Task: estimate the WC result for BaMg<sub>2</sub>AsBi in P3m1.
Answer: calculated bandgap 0.48 eV